We ran PBEsol on Sr2MgWO6 (strontium magnesium tungstate) (I4/m) (+0.8% uniaxial strain parallel to [001]) and found that its electron effective mass m* is 1.18 m₀.